First-principles data

1. Al₃OS₂Y₉ in P3̄m1: HSE (remark: doubtful: the cell and its end members may not have kept one structure) energy of mixing from Y3AlO and Y3AlS in the Pm-3m structure 8.751 meV/atom